Simulation summary

r²SCAN+rVV10 predicts that BaRh$_{2}$Sb$_{2}$ in Pnma, No. 62 has a cell volume per atom of 24 A^3/atom.